According to transition-state theory on rev-vdW-DF2//r2SCAN+rVV10, RuO4 adsorbed on a full inhibitor layer of octylphosphonic acid (bound by OctPO3H2 + NH2* → PC8H18O3* + NH3; 4.3 per nm²), less one molecule per cell, on amorphous Si3N4 with 4.3 NH2 and 4.3 NH per nm² (1.16 nm² cell, gas at 10 Pa) (remark: not checked against measurements; one patch of a glass that a learned potential made; the reference layer relaxed to a lower form; the slab has a lower form; with estimated vibrations) has a log10 of the equilibrium fractional coverage by the intact molecule at 250 °C, ignoring reactions of -9.4. According to transition-state theory on rev-vdW-DF2//r2SCAN+rVV10, MoO2Cl2 adsorbed on a full inhibitor layer of ethanol (bound by EtOH + OH* → C2H5O* + H2O; 3.4 per nm²), less one molecule per cell, on amorphous SiO2 with 4.1 OH per nm² (1.45 nm² cell, gas at 10 Pa) (remark: not checked against measurements; one patch of a glass that a learned potential made; the slab has a lower form; with estimated vibrations) has a log10 of the equilibrium fractional coverage by the intact molecule at 400 °C, ignoring reactions of -9.2. According to transition-state theory on rev-vdW-DF2//r2SCAN+rVV10, tricarbonyl(cycloheptatriene)molybdenum adsorbed on a full inhibitor layer of acetylacetone (enol) (bound by Hacac + OH* → C5H7O2* + H2O; 3.6 per nm²) on amorphous Al2O3 with 7.2 OH per nm² (1.11 nm² cell, gas at 10 Pa) (remark: not checked against measurements; one patch of a glass that a learned potential made; the slab has a lower form; with estimated vibrations) has a log10 of the equilibrium fractional coverage by the intact molecule at 250 °C, ignoring reactions of -9.1. At the transition-state theory on r2SCAN+rVV10 level, (tert-butylimido)tris(dimethylamido)tantalum adsorbed on a full inhibitor layer of aniline (bound by aniline → C6H6N* + ½ H2; 1.9 per nm²), less one molecule per cell, on clean ruthenium (0001) surface (1.57 nm² cell, gas at 10 Pa) (remark: not checked against measurements; with estimated vibrations) shows a log10 of the equilibrium fractional coverage by the intact molecule at 250 °C, ignoring reactions of 0.0.